First-principles data

Sn2B3N3F4 (P1) by HSE06 → calculated energy band gap 4.69 eV
Rh$_2$Si$_3$Se$_3$ (#148) by r2SCAN+rVV10 → shear modulus G 75 GPa, Young's modulus (Y) 188 GPa
CuBe3GaO5 (R3m) by r2SCAN → ε$_∞$ 4.27, lowest optical phonon frequency at Γ 97 cm⁻¹, highest phonon frequency at Γ with the non-analytical term correction 1060 cm⁻¹, mean wavenumber of the polar vibrational modes 441 cm⁻¹
Be$_9$O$_6$N$_2$ (#194), (10-10) face by PBEsol → surface energy σ 1.53 J/m²